HSE06 gives a random substitutional alloy of ZnSn0.25Ge0.75As2 (I-42d, No. 122) a calculated SOC-corrected band gap of 0.90 eV and a calculated bandgap bowing coefficient b of 0.28 eV.
HSE06 gives a random substitutional alloy of SrHf0.375Zr0.625O3 (I4/mcm, No. 140) (remark: The cell didn't keep the structure that is given, since the atoms of one kind of site moved 0.36 Å together, so its values are those of a distorted form) a calculated SOC-corrected band gap of 5.33 eV and a calculated smallest direct gap of 5.63 eV.
HSE06 predicts that a random substitutional alloy of InGaSe (10.4% In) (R3m, No. 160) has a calculated SOC-corrected band gap of 1.73 eV and a calculated bandgap bowing coefficient b of 0.30 eV.
HSE06 predicts that a random substitutional alloy of Sc3.75As0.25C3 (I-43d, No. 220) has a calculated SOC-corrected band gap of 1.18 eV.